DFT results

Formula	Case	Theory	Remark	Result
oxidation by aqueous H2O2 of the Si–H bond in SiGe modeled as a SiH(GeH3)2–H cluster	3 further explicit waters, etchant at 1 mol/L, multistep oxidation	ωB97M-V/C-PCM//B3LYP-D4	this method missed its lab check	ΔG(separated reactants → reactant complex) at 25 °C 38.8 kJ/mol; ΔG of the adduct intermediate with respect to the separate reactants at 25 °C 113.6 kJ/mol; ΔG‡ of TS2 measured from the separated reactants at 25 °C (H–O formation with Si–H and O–O scission) 146.8 kJ/mol; product-complex free energy at 25 °C, referenced to the free reactants -384.3 kJ/mol
Si–N bond cleavage by aqueous NH2O⁻ in the silicon nitride cluster model Si(OH)3-N(SiH3)2	3 further explicit waters, etchant at 1 mol/L, associative path	LC-ωPBE-D3(BJ)/SMD//B3LYP-D4	this method missed its lab check	ΔG(separated reactants → reactant complex) at 25 °C -28.2 kJ/mol; G(TS1) − G(separated reactants) for Si–O formation at 25 °C 19.0 kJ/mol; ΔG of the adduct intermediate with respect to the separate reactants at 25 °C -5.6 kJ/mol; Gibbs free energy of TS2 (Si–N bond cleavage) relative to the separated reactants at 25 °C 51.9 kJ/mol; product-complex free energy at 25 °C, referenced to the free reactants -32.0 kJ/mol
Ga(OH)2(H2O)-PH2 + HO2⁻ reaction in aqueous solution (Ga–P bond oxidation, GaP cluster model)	3 further explicit waters, etchant at 1 mol/L, multistep oxidation	r²SCAN-D4/SMD//B3LYP-D4	this method missed its lab check; includes the metal's uptake of water; the metal may hold too few waters	ΔG(separated reactants → reactant complex) at 25 °C -54.2 kJ/mol; Gibbs energy of the first transition state relative to the separated reactants (P-O forms and O-O breaks, 25 °C) 2.7 kJ/mol; Gibbs energy of the first intermediate relative to the separated reactants (with the bond whole and no new group other than water on the metal after the oxidant has split, 25 °C) -314.3 kJ/mol; ΔG(separated reactants → TS2) at 25 °C with 2 H transfers in TS2 -320.3 kJ/mol; Gibbs energy of the second intermediate relative to the separated reactants (with the bond whole and no new group other than water on the metal after the oxidant has split, 25 °C) -381.6 kJ/mol; Gibbs energy of the third transition state relative to the separated reactants (Ga-O forms, Ga-P breaks and 2 H transfers, 25 °C) -329.1 kJ/mol
silicon–chlorine bond scission in Si(OH)3-Cl on reaction with HF2⁻ under aqueous conditions	3 further explicit waters, etchant at 1 mol/L, associative path	ωB97M-V/C-PCM//B3LYP-D4	this method missed its lab check	ΔG(separated reactants → reactant complex) at 25 °C 2.0 kJ/mol; ΔG_TS1 referenced to the separate reactants (Si–F bond making and H transfer, T = 25 °C) 24.5 kJ/mol; ΔG of the adduct intermediate with respect to the separate reactants at 25 °C -9.7 kJ/mol; Gibbs free energy of TS2 (Si–Cl bond cleavage) relative to the separated reactants at 25 °C -10.6 kJ/mol; product-complex free energy at 25 °C, referenced to the free reactants -69.7 kJ/mol
the aqueous cleavage of the Si-N bond of Si(NH2)2F-NHSiH3 (a cluster model of silicon nitride) by HF	2 further explicit waters, etchant at 1 mol/L, associative path	LC-ωPBE-D3(BJ)/SMD//B3LYP-D4	this method missed its lab check	ΔG(separated reactants → reactant complex) at 25 °C 20.7 kJ/mol; ΔG for forming the first intermediate, an adduct, from the separate reactants at 25 °C -49.1 kJ/mol; G_rel of TS2 (Si–O forming, 2 × H transfer, 25 °C, zero at isolated reactants) 7.9 kJ/mol; G(INT2, adduct) − G(separated reactants) at 25 °C -84.1 kJ/mol; Gibbs free energy of the third intermediate (adduct) relative to the separated reactants at 25 °C -35.2 kJ/mol; ΔG_TS4 relative to the sum of the isolated reactants (H transfer, T = 25 °C) -34.1 kJ/mol
aqueous cleavage of the Si-O bond of Si-OH at a corner of the cage Si4O6, whose other corners bear H (a cluster model of SiO2) by F⁻	3 further explicit waters, etchant at 1 mol/L, associative path	r²SCAN-D4/SMD//B3LYP-D4	this method missed its lab check	ΔG(separated reactants → reactant complex) at 25 °C 4.5 kJ/mol; G(TS1) − G(separated reactants) for Si–F formation at 25 °C 28.8 kJ/mol; ΔG for forming the first intermediate, an adduct, from the separate reactants at 25 °C -4.9 kJ/mol; Gibbs energy of the Si–O bond-forming transition state (TS2) at 25 °C measured from the reactants at infinite separation 15.8 kJ/mol; G(INT2, adduct) − G(separated reactants) at 25 °C 7.5 kJ/mol; ΔG‡ of TS3 (step with 3 H transfers) with respect to the separated reactants at 25 °C 27.0 kJ/mol
Si-F bond cleavage in Si(SiH3)3-F (cluster model of halogen-etched Si) by aqueous OH⁻	1 further explicit water, etchant at 1 mol/L, associative path	LC-ωPBE-D3(BJ)/SMD//B3LYP-D4	this method missed its lab check; with so few waters the separated reactants lie too high, so the etchant seems too reactive	ΔG(separated reactants → reactant complex) at 25 °C 28.9 kJ/mol; ΔG of the adduct intermediate with respect to the separate reactants at 25 °C -38.5 kJ/mol; Gibbs free energy of TS2 (Si–F bond cleavage) relative to the separated reactants at 25 °C -32.4 kJ/mol; product-complex free energy at 25 °C, referenced to the free reactants -54.8 kJ/mol
aqueous cleavage of the Si-C bond of Si(OH)3-CH2Cl (a cluster model of a low-k film, as made or after a plasma) by acid hydrolysis with H3O⁺	3 further explicit waters, etchant at 1 mol/L, direct path with no adduct	ωB97M-V/C-PCM//B3LYP-D4	this method missed its lab check; probably too high, as the hydronium must stay beside the bond	ΔG(separated reactants → reactant complex) at 25 °C 27.7 kJ/mol; Gibbs energy of the transition state relative to the separated reactants (Si-O forms, Si-C breaks and 2 H transfers, 25 °C) 198.5 kJ/mol; product-complex free energy at 25 °C, referenced to the free reactants -48.0 kJ/mol
the aqueous cleavage of the B-O bond of [BF(OH)2-OH]⁻ by HF	3 further explicit waters, etchant at 1 mol/L, dissociative path	PBE0-D3(BJ)/SMD//B3LYP-D4	this method missed its lab check	ΔG(separated reactants → reactant complex) at 25 °C -0.8 kJ/mol; Gibbs energy of the first transition state relative to the separated reactants (B-O breaks, 25 °C) 26.0 kJ/mol; intermediate-state free energy ΔG measured from the separate reactants at 25 °C (bond ruptured, nothing bound in its place) -13.2 kJ/mol; Gibbs energy of the B–F bond-forming transition state (TS2) at 25 °C measured from the reactants at infinite separation 25.0 kJ/mol; product-complex free energy at 25 °C, referenced to the free reactants -19.1 kJ/mol
reaction in which solvent water hydrolyzes the Nb–N bond of a NbO(OH)2-NHNbO(OH)2 cluster mimicking an oxidized niobium nitride surface	3 further explicit waters, in pure water, hydrolysis	ωB97M-V/C-PCM//B3LYP-D4	this method missed its lab check; includes the metal's uptake of water; the metal may hold too few waters; forms with a further bridge, which can be much lower, were left out	ΔG(separated reactants → reactant complex) at 25 °C -64.4 kJ/mol; free energy barrier to Nb–N bond breaking measured from the isolated reactants at 25 °C -36.6 kJ/mol; product-complex free energy at 25 °C, referenced to the free reactants -113.2 kJ/mol
splitting of Ga(OH)2(H2O)-NHGa(OH)2(H2O) (model cluster for GaN) at its Ga–N bond by aqueous HF with two etchant molecules taking part	3 further explicit waters, etchant at 1 mol/L, its parts already together, a path on which the metal first binds the new group	ωB97M-V/SMD//B3LYP-D4	this method missed its lab check; includes the metal's uptake of water; the metal may hold too few waters; forms with a further bridge, which can be much lower, were left out	ΔG(separated reactants → reactant complex) at 25 °C -23.6 kJ/mol; ΔG_TS1 referenced to the separate reactants (Ga–F bond making and H transfer, T = 25 °C) -9.9 kJ/mol; ΔG for forming the first intermediate, with the bond unbroken and a new non-water ligand on the metal, from the separate reactants at 25 °C -35.6 kJ/mol; Gibbs energy of the Ga–F bond-forming transition state (TS2) at 25 °C measured from the reactants at infinite separation -10.2 kJ/mol; G_rel of intermediate 2 after coordination of a new non-water ligand to the metal and before bond cleavage (25 °C, reference: separated reactants) -65.8 kJ/mol; product-complex free energy at 25 °C, referenced to the free reactants -71.8 kJ/mol
H2PO4⁻-mediated Zr–O bond scission in the ZrO2 model cluster Zr(OH)3-OZr(OH)3 in water	3 further explicit waters, etchant at 1 mol/L, a path on which the metal first binds the new group	r²SCAN-D4/SMD//B3LYP-D4	this method missed its lab check; includes the metal's uptake of water; the metal may hold too few waters; forms with a further bridge, which can be much lower, were left out	ΔG(separated reactants → reactant complex) at 25 °C -60.8 kJ/mol; G(TS1) − G(separated reactants) for Zr–O formation at 25 °C -40.0 kJ/mol; ΔG for forming the first intermediate, with the bond unbroken and a new non-water ligand on the metal, from the separate reactants at 25 °C -108.4 kJ/mol; Gibbs free energy change from the isolated reactants to the second transition state (hydrogen transfer) at 25 °C -78.2 kJ/mol; G_rel of intermediate 2 after coordination of a new non-water ligand to the metal and before bond cleavage (25 °C, reference: separated reactants) -97.9 kJ/mol; relative Gibbs energy of the third transition state (Zr-O bond formation, 25 °C, separated reactants = 0) -95.8 kJ/mol
OH⁻-mediated Ge–O bond scission in the GeO2 model cluster Ge(OH)3-OGeH3 in water	3 further explicit waters, etchant at 1 mol/L, associative path	ωB97M-V/SMD//B3LYP-D4	this method missed its lab check	ΔG(separated reactants → reactant complex) at 25 °C -5.0 kJ/mol; ΔG_TS1 referenced to the separate reactants (Ge–O bond making and H transfer, T = 25 °C) 28.3 kJ/mol; ΔG of the adduct intermediate with respect to the separate reactants at 25 °C -12.2 kJ/mol; Gibbs free energy of TS2 (Ge–O bond cleavage) relative to the separated reactants at 25 °C 27.0 kJ/mol; product-complex free energy at 25 °C, referenced to the free reactants 2.8 kJ/mol
the aqueous cleavage of the Si-O bond of Si(CH3)3-OSiH3 (a cluster model of a low-k organosilicate) by water (helped by H3PO4)	3 further explicit waters, etchant at 1 mol/L, direct path with no adduct	PBE0-D3(BJ)/SMD//B3LYP-D4	this method missed its lab check	ΔG(separated reactants → reactant complex) at 25 °C 16.2 kJ/mol; ΔG‡ relative to separated reactants (Si-O forming, Si-O breaking, 2 H transfers, 25 °C) 102.2 kJ/mol; product-complex free energy at 25 °C, referenced to the free reactants 26.1 kJ/mol
the aqueous cleavage of the Si-Si bond of Si(OSiH3)2(SiH3)-SiH3 (a cluster model of silicon under its native oxide) by water	3 further explicit waters, in pure water, direct path with no adduct	PBE0-D3(BJ)/SMD//B3LYP-D4	this method missed its lab check	ΔG(separated reactants → reactant complex) at 25 °C 25.5 kJ/mol; free-energy barrier from the infinitely separated reactants to the first TS at 25 °C (Si–O bond formation, Si–Si bond rupture and H transfer) 89.9 kJ/mol; ΔG(INT) relative to isolated reactants (bond cleaved, new group on central atom, T = 25 °C) 69.3 kJ/mol; ΔG(separated reactants → TS2) at 25 °C with 3 H transfers in TS2 68.4 kJ/mol; product-complex free energy at 25 °C, referenced to the free reactants -80.3 kJ/mol
cleavage of the W–O bond by aqueous F⁻ in the WO2(OH)-OWO2OH cluster model of WO3	3 further explicit waters, etchant at 1 mol/L, a path on which the metal first binds the new group	r²SCAN-D4/SMD//B3LYP-D4	this method missed its lab check; includes the metal's uptake of water; the metal may hold too few waters; forms with a further bridge, which can be much lower, were left out	ΔG(separated reactants → reactant complex) at 25 °C -47.9 kJ/mol; ΔG_TS1 referenced to the separate reactants (W–F bond making and H transfer, T = 25 °C) -29.0 kJ/mol; ΔG for forming the first intermediate, with the bond unbroken and a new non-water ligand on the metal, from the separate reactants at 25 °C -77.3 kJ/mol; Gibbs free energy change from the isolated reactants to the second transition state (hydrogen transfer) at 25 °C -53.7 kJ/mol; G_rel of intermediate 2 after coordination of a new non-water ligand to the metal and before bond cleavage (25 °C, reference: separated reactants) -54.1 kJ/mol; G_rel of the 3rd TS (W-O bond-breaking step, T = 25 °C, zero at isolated reactants) -40.3 kJ/mol
aqueous reaction GeH3-OH + HF2⁻ (Ge–O bond scission)	3 further explicit waters, etchant at 1 mol/L, associative path	DLPNO-CCSD(T)/CBS//B3LYP-D4 plus ωB97M-V/SMD solvation	this method missed its lab check	ΔG(separated reactants → reactant complex) at 25 °C 19.8 kJ/mol; ΔG of the adduct intermediate with respect to the separate reactants at 25 °C 29.0 kJ/mol; product-complex free energy at 25 °C, referenced to the free reactants 18.0 kJ/mol
acid-promoted hydrolysis of the Si–C linkage in Si(OH)3–C(SiH3)3 (model compound for SiC or SiCO) with aqueous H3O⁺	3 further explicit waters, etchant at 1 mol/L, associative path	ωB97M-V/SMD//B3LYP-D4	this method missed its lab check; probably too high, as the hydronium must stay beside the bond	ΔG(separated reactants → reactant complex) at 25 °C 30.7 kJ/mol; G(TS1) − G(separated reactants) for Si–O formation at 25 °C 92.4 kJ/mol; TS2 free energy relative to the reactants at infinite separation (Si-C breaking, transfer of 3 H, T = 25 °C) 176.6 kJ/mol; product-complex free energy at 25 °C, referenced to the free reactants -34.1 kJ/mol
aqueous cleavage of the Si-F bond of Si(OSiH3)3-F (a cluster model of fluorinated SiO2) by HO2⁻ (keeping its O-O bond)	3 further explicit waters, etchant at 1 mol/L, associative path	ωB97M-V/C-PCM//B3LYP-D4	this method missed its lab check	ΔG(separated reactants → reactant complex) at 25 °C 23.5 kJ/mol; ΔG of the adduct intermediate with respect to the separate reactants at 25 °C -22.2 kJ/mol; Gibbs free energy of TS2 (Si–F bond cleavage) relative to the separated reactants at 25 °C 11.1 kJ/mol; product-complex free energy at 25 °C, referenced to the free reactants -5.6 kJ/mol
aqueous oxidation of the Ge-Ge bond of GeH(SiH3)2-GeH3 (a cluster model of SiGe) by peracetic acid	3 further explicit waters, etchant at 1 mol/L, one-step oxidation	ωB97M-V/C-PCM//B3LYP-D4	this method missed its lab check	ΔG(separated reactants → reactant complex) at 25 °C 37.0 kJ/mol; product-complex free energy at 25 °C, referenced to the free reactants -306.3 kJ/mol
aqueous oxidation of the Si-Si bond of Si(GeH3)(SiH3)(OH)-SiH3 (a cluster model of SiGe) by peracetic acid	3 further explicit waters, etchant at 1 mol/L, multistep oxidation	ωB97M-V/C-PCM//B3LYP-D4	this method missed its lab check	ΔG(separated reactants → reactant complex) at 25 °C 30.0 kJ/mol; free energy of activation from the separated reactants to the first transition state at 25 °C (Si–O bond formation with 2 hydrogen transfers) 90.3 kJ/mol; ΔG for forming the first intermediate, an adduct, from the separate reactants at 25 °C 85.4 kJ/mol; Gibbs free energy change from the isolated reactants to the second transition state (hydrogen transfer) at 25 °C 81.7 kJ/mol; G(INT2, adduct) − G(separated reactants) at 25 °C 80.4 kJ/mol; Gibbs energy of the third transition state relative to the separated reactants (Si-O forms, Si-Si breaks, O-O breaks and 3 H transfers, 25 °C) 100.4 kJ/mol
wet-etch reaction in which liquid water breaks the Ge-Ge bond of germanium modeled as a GeH2F-GeH3 cluster	3 further explicit waters, in pure water, associative path	PBE0-D3(BJ)/SMD//B3LYP-D4	this method missed its lab check	ΔG(separated reactants → reactant complex) at 25 °C 23.0 kJ/mol; ΔG for forming the first intermediate, an adduct, from the separate reactants at 25 °C 78.3 kJ/mol; ΔG(separated reactants → TS2) for Ge–Ge bond cleavage at 25 °C 144.8 kJ/mol; G(INT2) − G(separated reactants) at 25 °C (bond broken, new group on the center) 132.9 kJ/mol; product-complex free energy at 25 °C, referenced to the free reactants 21.5 kJ/mol
aqueous cleavage of the Si-O bond of Si(OH)3-OAs(OH)2 (a cluster model of arsenic-doped oxide) by water	3 further explicit waters, in pure water, associative path	r²SCAN-D4/SMD//B3LYP-D4	this method missed its lab check	ΔG(separated reactants → reactant complex) at 25 °C -0.8 kJ/mol; G(TS1) − G(separated reactants) for Si–O formation at 25 °C 49.9 kJ/mol; ΔG for forming the first intermediate, an adduct, from the separate reactants at 25 °C 44.0 kJ/mol; G(INT2, adduct) − G(separated reactants) at 25 °C 62.0 kJ/mol; TS3 free energy vs. free reactants (H transfer with Si-O bond rupture, 25 °C) 67.4 kJ/mol; product-complex free energy at 25 °C, referenced to the free reactants 2.8 kJ/mol
Si–Si bond scission by OH⁻ in water for the silicon model cluster SiH2(OH)–Si(SiH3)3	3 further explicit waters, etchant at 1 mol/L, associative path	ωB97M-V/C-PCM//B3LYP-D4	this method missed its lab check	ΔG(separated reactants → reactant complex) at 25 °C -18.2 kJ/mol; G(TS1) − G(separated reactants) for Si–O formation at 25 °C 36.2 kJ/mol; ΔG for forming the first intermediate, an adduct, from the separate reactants at 25 °C -5.4 kJ/mol; G(INT2) − G(separated reactants) at 25 °C (bond broken, new group on the center) -55.3 kJ/mol; G_rel of the 3rd TS (H transfer, T = 25 °C, zero at separated reactants) -27.4 kJ/mol; product-complex free energy at 25 °C, referenced to the free reactants -91.8 kJ/mol
H3PO4-assisted hydrolysis of the Si–O bond in the SiO2 cluster model Si(OSiH3)3-OSiH3 in aqueous solution	3 further explicit waters, etchant at 1 mol/L, direct path with no adduct	ωB97M-V/SMD//B3LYP-D4	this method missed its lab check	ΔG(separated reactants → reactant complex) at 25 °C 32.8 kJ/mol; ΔG‡ relative to separated reactants (Si-O forming, Si-O breaking, 4 H transfers, 25 °C) 99.3 kJ/mol; product-complex free energy at 25 °C, referenced to the free reactants 34.4 kJ/mol
the aqueous cleavage of the Ge-O bond of GeH3-OH by F⁻	3 further explicit waters, etchant at 1 mol/L, associative path	ωB97M-V/C-PCM//B3LYP-D4	this method missed its lab check	ΔG(separated reactants → reactant complex) at 25 °C 26.1 kJ/mol; ΔG of the adduct intermediate with respect to the separate reactants at 25 °C 33.6 kJ/mol; product-complex free energy at 25 °C, referenced to the free reactants 33.9 kJ/mol
OH⁻-mediated Si–O bond scission in the SiO2 model cluster Si(OH)F2-OSi(OH)3 in water	3 further explicit waters, etchant at 1 mol/L, associative path	LC-ωPBE-D3(BJ)/SMD//B3LYP-D4	this method missed its lab check	ΔG(separated reactants → reactant complex) at 25 °C -44.2 kJ/mol; ΔG_TS1 referenced to the separate reactants (Si–O bond making and H transfer, T = 25 °C) -5.4 kJ/mol; ΔG of the adduct intermediate with respect to the separate reactants at 25 °C -62.3 kJ/mol; Gibbs free energy of TS2 (Si–O bond cleavage) relative to the separated reactants at 25 °C -3.0 kJ/mol; product-complex free energy at 25 °C, referenced to the free reactants -54.0 kJ/mol
the aqueous cleavage of the Si-O bond of Si(OH)3-OB(OH)3⁻ (a cluster model of borosilicate glass) by F⁻	3 further explicit waters, etchant at 1 mol/L, associative path	PBE0-D3(BJ)/SMD//B3LYP-D4	this method missed its lab check; continuum solvation is poor at so high a charge	ΔG(separated reactants → reactant complex) at 25 °C 18.4 kJ/mol; G(TS1) − G(separated reactants) for Si–F formation at 25 °C 67.6 kJ/mol; ΔG for forming the first intermediate, an adduct, from the separate reactants at 25 °C 62.1 kJ/mol; G(INT2, adduct) − G(separated reactants) at 25 °C 74.2 kJ/mol; G_rel of the 3rd TS (Si-O bond-breaking step, T = 25 °C, zero at isolated reactants) 82.4 kJ/mol; product-complex free energy at 25 °C, referenced to the free reactants 35.1 kJ/mol
H3O⁺-mediated Si–N hydrolysis in the SiN_x cluster model Si(NH2)2F-NHSiH3 in aqueous acid	4 further explicit waters, etchant at 1 mol/L, associative path	PBE0-D3(BJ)/SMD//B3LYP-D4	this method missed its lab check	ΔG(separated reactants → reactant complex) at 25 °C -7.3 kJ/mol; G(TS1) − G(separated reactants) for Si–O formation at 25 °C 15.4 kJ/mol; ΔG for forming the first intermediate, an adduct, from the separate reactants at 25 °C -19.4 kJ/mol; G_rel of the 3rd TS (H transfer, T = 25 °C, zero at separated reactants) -24.3 kJ/mol; Gibbs free energy of the third intermediate (adduct) relative to the separated reactants at 25 °C -49.3 kJ/mol; TS4 Gibbs energy ΔG referenced to the separate reactants at 25 °C (Si–N bond rupture) -19.0 kJ/mol
aqueous Si-Si bond oxidation reaction SiH2(SiH3)-SiH3 + HOCl (cluster model of silicon)	3 further explicit waters, etchant at 1 mol/L, one-step oxidation	r²SCAN-D4/SMD//B3LYP-D4	this method missed its lab check	ΔG(separated reactants → reactant complex) at 25 °C 29.4 kJ/mol; Gibbs energy of the transition state relative to the separated reactants (2 Si-O bonds form, Si-Si breaks, O-Cl breaks and 2 H transfers, 25 °C) 70.7 kJ/mol; product-complex free energy at 25 °C, referenced to the free reactants -390.1 kJ/mol
aqueous cleavage of the Ge-O bond of Ge(GeH3)3-OH (a cluster model of germanium) by H2O2 (keeping its O-O bond)	3 further explicit waters, etchant at 1 mol/L, associative path	LC-ωPBE-D3(BJ)/SMD//B3LYP-D4	this method missed its lab check	ΔG(separated reactants → reactant complex) at 25 °C 19.3 kJ/mol; free energy of activation from the separated reactants to the first transition state at 25 °C (Ge–O bond formation with 2 hydrogen transfers) 105.9 kJ/mol; ΔG of the adduct intermediate with respect to the separate reactants at 25 °C 103.4 kJ/mol; free energy of the second transition state (Ge–O bond breaking and 2 hydrogen transfers) with respect to the isolated reactants at 25 °C 104.3 kJ/mol; product-complex free energy at 25 °C, referenced to the free reactants 18.2 kJ/mol
aqueous cleavage of the Si-N bond of Si(OSi(OH)3)(OH)2-NHSiH3 (a cluster model of nitride with silica on it) by HF	3 further explicit waters, etchant at 1 mol/L, associative path	LC-ωPBE-D3(BJ)/SMD//B3LYP-D4	this method missed its lab check	ΔG(separated reactants → reactant complex) at 25 °C 22.7 kJ/mol; G(TS1) − G(separated reactants) for Si–F formation at 25 °C 39.3 kJ/mol; ΔG of the adduct intermediate with respect to the separate reactants at 25 °C -12.5 kJ/mol; Gibbs free energy of TS2 (Si–N bond cleavage) relative to the separated reactants at 25 °C 0.6 kJ/mol; product-complex free energy at 25 °C, referenced to the free reactants -31.0 kJ/mol